Computed values

| crystal | symmetry | case | theory | result |
|---|---|---|---|---|
| rhombohedral SiC3 | R3m | +1.5% (0001) biaxial strain | mBJ | computed band gap 2.5 eV |
| orthorhombic Ba2CuFe2P4 | Ibam | - | DFT (PBE) | computed gap between filled and empty bands at the mesh's k-points, which can be wider than the band gap (0 if under 0.1 eV) 0.00 eV |